Computed values

cleavage of the Si–O bond by aqueous F⁻ in the Si(OSiH₃)(OH)₂-OSiH₃ cluster model of SiO₂, cluster-continuum, 1 added explicit waters, etchant at 1 M, addition–elimination via an adduct / DLPNO-CCSD(T)/CBS//B3LYP-D4 plus ωB97M-V/SMD solvation (remark: this method missed its lab check; with so few waters the barrier may be far off) / maximum Gibbs energy rise from the reactants or any minimum to a later transition state at 25 °C 46.5 kJ mol⁻¹ / log₁₀(k_TST/s⁻¹) per bond (25 °C, [etchant] = 1 M) 4.7
aqueous Ga-N scission with the HF/H₃O⁺ pair as the etchant (Ga(OH)F(H₂O)-NHGa(OH)₂(H₂O) cluster for GaN), 3 extra explicit H2O, [preassociated etchant] = 1 M, via initial coordination of the entering group to the metal / LC-ωPBE-D3(BJ)/SMD//B3LYP-D4 (remark: this method missed its lab check; the metal has fewer neighbors than in many solids, so may react far more easily than its film; the metal may hold too few waters; ωB97M-V's barriers on metals are below measured ones; forms with a further bridge, which can be much lower, were left out) / maximum Gibbs energy rise from the reactants or any minimum to a later transition state at 25 °C 79.4 kJ mol⁻¹ / per-bond log10 TST rate (rate in s⁻¹) for 1 M preassociated etchant at T = 25 °C -1.1
In–As bond scission in InCl₂(H₂O)-AsH₂, a molecular model of InAs, via acidic hydrolysis with H₃O⁺ in water, hydrolytic pathway, 1 M etchant, 3 added explicit waters / ωB97M-V/C-PCM//B3LYP-D4 (remark: this method missed its lab check; the metal has fewer neighbors than in many solids, so may react far more easily than its film; the metal may hold too few waters; ωB97M-V's barriers on metals are below measured ones) / maximum Gibbs energy rise from the reactants or any minimum to a later transition state at 25 °C 78.1 kJ mol⁻¹ / log₁₀(k_TST/s⁻¹) per bond (25 °C, [etchant] = 1 M) -0.9
the aqueous cleavage of the Si-C bond of SiF3-CH2F (a cluster model of a low-k film, as made or after a plasma) by F⁻, 3 further explicit waters, etchant at 1 mol/L, associative path / r2SCAN-D4/SMD//B3LYP-D4 (remark: this method missed its lab check) / maximum Gibbs energy rise from the reactants or any minimum to a later transition state at 25 °C 106.1 kJ mol⁻¹ / log₁₀(k_TST/s⁻¹) per bond (25 °C, [etchant] = 1 M) -5.8
the aqueous oxidation of the Ge-Se bond of GeH2(OH)-SeGeH3 (a cluster model of GeSe) by H2O2, 3 further explicit waters, etchant at 1 mol/L, an alternative to the lowest path found, multistep oxidation / ωB97M-V/SMD//B3LYP-D4 (remark: this method missed its lab check; probably too high, as this functional overestimates saddles with a long O-O bond) / maximum Gibbs energy rise from the reactants or any minimum to a later transition state at 25 °C 148.4 kJ mol⁻¹
Si–Ge bond cleavage in SiH₂(GeH₃)-GeH₃ (a cluster model of SiGe) by HF in aqueous solution, 4 added explicit waters, c(etchant) = 1 mol/L, along the associative path / r2SCAN-D4/SMD//B3LYP-D4 (remark: this method missed its lab check; a structure keeps a stray imaginary mode; ωB97M-V's barriers for Ge and SiGe are far above those from measured etch rates) / maximum Gibbs energy rise from the reactants or any minimum to a later transition state at 25 °C 94.3 kJ mol⁻¹ / log₁₀(k_TST/s⁻¹) per bond (25 °C, [etchant] = 1 M) -3.7
acid-assisted hydrolytic rupture of the Si–Br bond in Si(SiH₃)₃–Br (a cluster mimicking halogen-etched silicon) by the H₃O⁺ ion in aqueous media, 4 added explicit waters, c(etchant) = 1 mol/L, along the associative path / ωB97M-V/C-PCM//B3LYP-D4 (remark: this method missed its lab check; rough, as its top isn't a saddle; probably too high, as the hydronium must stay beside the bond) / maximum Gibbs energy rise from the reactants or any minimum to a later transition state at 25 °C 64.9 kJ mol⁻¹ / log₁₀(k_TST/s⁻¹) per bond (25 °C, [etchant] = 1 M) 1.4
TaO(OH)₂–OTaO(OH)₂ + H2O (aqueous Ta–O cleavage, Ta₂O₅ cluster model), hydrolysis in pure water, 4 additional explicit water molecules / r2SCAN-D4/SMD//B3LYP-D4 (remark: this method missed its lab check; the metal has fewer neighbors than in many solids, so may react far more easily than its film; the metal may hold too few waters; ωB97M-V's barriers on metals are below measured ones; forms with a further bridge, which can be much lower, were left out) / maximum Gibbs energy rise from the reactants or any minimum to a later transition state at 25 °C 64.3 kJ mol⁻¹ / decadic logarithm of the Eyring–Polanyi rate per bond in s⁻¹ at 25 °C in neat water 1.5
the aqueous cleavage of the Si-N bond of Si(OSiH3)2(NH2)-NHSiH3 (a cluster model of silicon oxynitride) by H2PO4⁻, 3 further explicit waters, etchant at 1 mol/L, associative path / ωB97M-V/C-PCM//B3LYP-D4 (remark: this method missed its lab check; probably overstates the barrier, as another protonated group would leave first; ωB97M-V's Si-N barriers are far below those from measured etch rates) / maximum Gibbs energy rise from the reactants or any minimum to a later transition state at 25 °C 46.5 kJ mol⁻¹ / log₁₀(k_TST/s⁻¹) per bond (25 °C, [etchant] = 1 M) 4.7
the aqueous cleavage of the In-O bond of In(OH)2(H2O)-OGa(OH)2(H2O) (a cluster model of an oxide of In, Ga, Zn or Sn, such as IGZO or ITO) by H3PO4, 3 further explicit waters, etchant at 1 mol/L, a path on which the metal first binds the new group / ωB97M-V/C-PCM//B3LYP-D4 (remark: this method missed its lab check; the metal has fewer neighbors than in many solids, so may react far more easily than its film; the metal may hold too few waters; ωB97M-V's barriers on metals are below measured ones; forms with a further bridge, which can be much lower, were left out) / maximum Gibbs energy rise from the reactants or any minimum to a later transition state at 25 °C 39.5 kJ mol⁻¹ / log₁₀(k_TST/s⁻¹) per bond (25 °C, [etchant] = 1 M) 5.9
the aqueous cleavage of the Si-H bond of SiH2(NH2)-H (a cluster model of hydrogen-rich nitride or polysilazane) by F⁻, 3 further explicit waters, etchant at 1 mol/L, associative path / r2SCAN-D4/SMD//B3LYP-D4 (remark: this method missed its lab check) / maximum Gibbs energy rise from the reactants or any minimum to a later transition state at 25 °C 55.2 kJ mol⁻¹ / log₁₀(k_TST/s⁻¹) per bond (25 °C, [etchant] = 1 M) 3.1
aqueous cleavage, by acid hydrolysis with H₃O⁺, of the Ga-O bond of Ga(OH)₂(H₂O)-OSi(OH)₃ in a cluster model of gallium silicate, hydrolytic pathway, 1 M etchant, 3 added explicit waters / ωB97M-V/C-PCM//B3LYP-D4 (remark: this method missed its lab check; the metal has fewer neighbors than in many solids, so may react far more easily than its film; the metal may hold too few waters; ωB97M-V's barriers on metals are below measured ones; forms with a further bridge, which can be much lower, were left out) / maximum Gibbs energy rise from the reactants or any minimum to a later transition state at 25 °C 43.8 kJ mol⁻¹ / log₁₀(k_TST/s⁻¹) per bond (25 °C, [etchant] = 1 M) 5.1
aqueous cleavage of the Si-O bond of Si(OH)3-OH by water (helped by acetic acid), with 3 extra explicit water molecules and 1 M etchant, via an associative route other than the lowest route identified / ωB97M-V/C-PCM//B3LYP-D4 (remark: this method missed its lab check) / maximum Gibbs energy rise from the reactants or any minimum to a later transition state at 25 °C 88.3 kJ mol⁻¹
reaction in which OH⁻ cleaves the Hf–N bond of Hf(OH)₃-NHHf(OH)₃, a model fragment of an oxidised hafnium nitride surface, in an aqueous medium, hydrolytic pathway, 1 M etchant, 3 added explicit waters / ωB97M-V/SMD//B3LYP-D4 (remark: this method missed its lab check; the metal has fewer neighbors than in many solids, so may react far more easily than its film; the metal may hold too few waters; ωB97M-V's barriers on metals are below measured ones; forms with a further bridge, which can be much lower, were left out) / maximum Gibbs energy rise from the reactants or any minimum to a later transition state at 25 °C 60.1 kJ mol⁻¹ / log₁₀(k_TST/s⁻¹) per bond (25 °C, [etchant] = 1 M) 2.3
rupture of the Si–N linkage upon H₂F₃⁻ attack on Si(NHSiH₃)₂(NH₂)–NHSiH₃ (a molecular model of silicon nitride) in aqueous media, 3 added explicit waters, c(etchant) = 1 mol/L, along the associative path / LC-ωPBE-D3(BJ)/SMD//B3LYP-D4 (remark: this method missed its lab check; probably overstates the barrier, as another protonated group would leave first; ωB97M-V's Si-N barriers are far below those from measured etch rates) / maximum Gibbs energy rise from the reactants or any minimum to a later transition state at 25 °C 41.0 kJ mol⁻¹ / log₁₀(k_TST/s⁻¹) per bond (25 °C, [etchant] = 1 M) 5.6
Si(OSiH₃)(OH)₂–OH + H2O (aqueous Si–O cleavage, SiO₂ cluster model), associative reaction in pure water with 3 more waters included explicitly, alternative to the lowest route found / LC-ωPBE-D3(BJ)/SMD//B3LYP-D4 (remark: this method missed its lab check) / maximum Gibbs energy rise from the reactants or any minimum to a later transition state at 25 °C 83.9 kJ mol⁻¹